Computed values

PBEsol+D3(BJ) run on Ag1 Al3 Cu1 (I4mm, no. 107), (110)-oriented surface, 7.9 Å thick film (remark: doubtful: it includes the strain energy of another functional's geometry) finished: surface energy = 1.8 J/m2
N12 run on Al4 Ni3 Ru1 (P4/mmm, no. 123), (110)-oriented surface, 4.2 Å thick film (remark: doubtful: it includes the strain energy of another functional's geometry) finished: surface energy = 2.1 J/m2